Calculated properties

Formula & Symmetry & System & Functional & Remark & Result \\
\hline
Zr4TaN4 & I4/m & - & vdW-DF-cx & - & mean density of states in a window of roughly ±0.2 eV centred on E$_F$ 0.323 states/eV per atom \\
HfN & P-62m & +3% biaxial strain in the (0001) plane, other dimensions held & r2SCAN meta-GGA & doubtful: the average over energy may be far from the value at the Fermi level itself, and can even change the other way & mean density of states in a window of roughly ±0.2 eV centred on E$_F$ 0.618 states/eV per atom \\
A15 Cr$_3$Rh & - & +1% (001) biaxial strain, out-of-plane dimension fixed & DFT (PBEsol) & - & mean density of states in a window of roughly ±0.2 eV centred on E$_F$ 1.626 states/eV per atom; E(ε) − E(0) 4.896 meV/atom; mean in-plane stress σ$_∥$ (positive = tensile) 6.231 GPa \\
CrPtPd6 & P4/mmm & - & DFT (PBEsol) & - & mean density of states in a window of roughly ±0.2 eV centred on E$_F$ 1.449 states/eV per atom; DOS spin polarization near E$_F$ 38.16 %; Hill shear modulus 71.30 GPa; E$_{VRH}$ 191.6 GPa; elastic constant C$_{11}$ 333.6 GPa; elastic constant C$_{12}$ 116.1 GPa \\
Ta$_2$TiSiC$_4$ & P3m1 & under biaxial strain of -2% in the (10$\bar{1}$0) plane & r2SCAN meta-GGA & - & mean density of states in a window of roughly ±0.2 eV centred on E$_F$ 0.396 states/eV per atom; E(ε) − E(0) 9.759 meV/atom; mean in-plane stress σ$_∥$ (positive = tensile) -6.250 GPa \\
Ba4Pt & Pm-3m & +1.5% biaxial strain in the (001) plane & r2SCAN meta-GGA & - & mean density of states in a window of roughly ±0.2 eV centred on E$_F$ 0.758 states/eV per atom; E(ε) − E(0) 2.514 meV/atom; mean in-plane stress σ$_∥$ (positive = tensile) 0.501 GPa \\
intermetallic Pt$_3$Ni$_3$Mg$_2$ & Pmmm & constrained to the Pt$_3$Ni$_3$Zn$_2$ lattice & HSE06 hybrid DFT & - & mean density of states in a window of roughly ±0.2 eV centred on E$_F$ 0.297 states/eV per atom; DOS spin polarization near E$_F$ -33.88 %; largest local spin magnetic moment μ$_{spin}$ 0.980 Bohr magnetons \\
intermetallic TaCoAl & P$\bar{6}$2m & - & WC & - & mean density of states in a window of roughly ±0.2 eV centred on E$_F$ 0.509 states/eV per atom \\
V7Mo2 & C2/m & - & DFT-LDA & - & mean density of states in a window of roughly ±0.2 eV centred on E$_F$ 1.366 states/eV per atom \\
lanthanum bismuth arsenide (La$_2$BiAs) & P4/mmm & at a pressure of 1.5 GPa & r2SCAN+rVV10 & - & mean density of states in a window of roughly ±0.2 eV centred on E$_F$ 0.070 states/eV per atom \\
YHfNi2 & P4/mmm & - & DFT-LDA & - & mean density of states in a window of roughly ±0.2 eV centred on E$_F$ 0.820 states/eV per atom; ⟨v$_F$⟩ 3.876 10⁵ m/s \\
TaRe2Se4Te2 & P3m1 & - & rev-vdW-DF2 & - & mean density of states in a window of roughly ±0.2 eV centred on E$_F$ 0.959 states/eV per atom \\
tantalum tungsten molybdenum sulfide (TaWMoS$_6$) & Cm & under biaxial strain of +2% in the (001) plane & rev-vdW-DF2 & - & mean density of states in a window of roughly ±0.2 eV centred on E$_F$ 0.328 states/eV per atom; E(ε) − E(0) 5.447 meV/atom; mean in-plane stress σ$_∥$ (positive = tensile) 2.461 GPa \\
MgIrRuMnC & Pmmm & - & HSE06 hybrid DFT & not the ground state & mean density of states in a window of roughly ±0.2 eV centred on E$_F$ 0.224 states/eV per atom; DOS spin polarization near E$_F$ -24.34 %; Hill shear modulus 90.97 GPa; E$_{VRH}$ 235.5 GPa; largest local spin magnetic moment μ$_{spin}$ 3.688 Bohr magnetons; Poisson's ratio from the Hill-averaged bulk and shear moduli 0.294 \\
Ca$_2$Cu$_2$CoO$_2$S$_2$ & I4/mmm & - & DFT (PBEsol) & doubtful: the average over energy may be far from the value at the Fermi level itself, and can even change the other way & mean density of states in a window of roughly ±0.2 eV centred on E$_F$ 0.431 states/eV per atom \\
Sc3CoAg2 & P4/mmm & +0.75% biaxial strain in the (001) plane & MS0 & - & mean density of states in a window of roughly ±0.2 eV centred on E$_F$ 0.599 states/eV per atom; DOS spin polarization near E$_F$ 12.63 %; largest local spin magnetic moment μ$_{spin}$ 1.350 Bohr magnetons \\
hafnium gallium nitride (Hf$_5$Ga$_2$N$_3$) & R$\bar{3}$m & - & DFT (PBEsol) & - & mean density of states in a window of roughly ±0.2 eV centred on E$_F$ 0.330 states/eV per atom \\
InCuO & Cmme & - & PBEsol+D3(BJ) & - & mean density of states in a window of roughly ±0.2 eV centred on E$_F$ 0.114 states/eV per atom \\
Y3PSb2 & P-3m1 & +1.5% biaxial strain in the (0001) plane, other dimensions held & HSE06 hybrid DFT & - & mean density of states in a window of roughly ±0.2 eV centred on E$_F$ 0.099 states/eV per atom; E(ε) − E(0) 5.667 meV/atom; mean in-plane stress σ$_∥$ (positive = tensile) 2.213 GPa \\
cadmium tin sulfide (CdSnS) & P3m1 & under biaxial strain of +1.2% in the (0001) plane & DFT (PBEsol) & - & mean density of states in a window of roughly ±0.2 eV centred on E$_F$ 0.329 states/eV per atom; ⟨v$_F$⟩ 7.494 10⁵ m/s; E(ε) − E(0) 0.967 meV/atom; mean in-plane stress σ$_∥$ (positive = tensile) 0.649 GPa \\
intermetallic Ru$_9$Ni & P$\bar{6}$m2 & under biaxial strain of -1.2% in the (0001) plane & vdW-DF3-opt1 & - & mean density of states in a window of roughly ±0.2 eV centred on E$_F$ 0.901 states/eV per atom \\
intermetallic FeCoPt$_2$ & P4/mmm & - & DFT-LDA & - & mean density of states in a window of roughly ±0.2 eV centred on E$_F$ 0.838 states/eV per atom; ⟨v$_F$⟩ 3.678 10⁵ m/s; DOS spin polarization near E$_F$ -40.48 %; largest local spin magnetic moment μ$_{spin}$ 2.862 Bohr magnetons \\
mercury zinc telluride (Hg$_2$ZnTe$_3$) & Immm & - & OFR2 & - & mean density of states in a window of roughly ±0.2 eV centred on E$_F$ 0.557 states/eV per atom \\
RuSn8 & P-62m & - & vdW-DF2 & - & mean density of states in a window of roughly ±0.2 eV centred on E$_F$ 0.748 states/eV per atom \\
Hf5Zn3 & P4/mmm & -3% biaxial strain in the (001) plane & DFT (PBEsol) & doubtful: the k-mesh, or the interpolation on it, may be too coarse & mean density of states in a window of roughly ±0.2 eV centred on E$_F$ 0.677 states/eV per atom \\
intermetallic Nb$_6$FeBi$_2$ & P$\bar{6}$2m & -4.5% (11$\bar{2}$0) biaxial strain, out-of-plane dimension fixed & HSE06 hybrid DFT & - & mean density of states in a window of roughly ±0.2 eV centred on E$_F$ 0.500 states/eV per atom \\
Mo3Co2NiSi3 & P3m1 & +1% uniaxial strain along [1-100] & mBEEF & - & mean density of states in a window of roughly ±0.2 eV centred on E$_F$ 0.545 states/eV per atom \\
ReCo2Si & Fm-3m & - & DFT (PBEsol) & - & mean density of states in a window of roughly ±0.2 eV centred on E$_F$ 1.725 states/eV per atom; ⟨v$_F$⟩ 1.563 10⁵ m/s; DOS spin polarization near E$_F$ -45.54 %; largest local spin magnetic moment μ$_{spin}$ 0.978 Bohr magnetons \\
intermetallic CoPtPdCu & F$\bar{4}$3m & - & HSE12s & - & mean density of states in a window of roughly ±0.2 eV centred on E$_F$ 0.511 states/eV per atom; DOS spin polarization near E$_F$ -67.47 %; largest local spin magnetic moment μ$_{spin}$ 2.375 Bohr magnetons \\
PuRu2 & Fd-3m & - & SOGGA & - & mean density of states in a window of roughly ±0.2 eV centred on E$_F$ 2.475 states/eV per atom; DOS spin polarization near E$_F$ 56.24 %; largest local spin magnetic moment μ$_{spin}$ 4.711 Bohr magnetons \\
MnP-type NiSi & Pnma & [001], [100] shear strain component = +3.6% & r2SCAN meta-GGA & - & mean density of states in a window of roughly ±0.2 eV centred on E$_F$ 0.263 states/eV per atom; E(ε) − E(0) 7.070 meV/atom; shear stress τ 5.245 GPa \\
ordered Sn$_{0.25}$Ge$_{0.75}$S & Pmmm & - & DFT (PBEsol) & - & mean density of states in a window of roughly ±0.2 eV centred on E$_F$ 0.038 states/eV per atom \\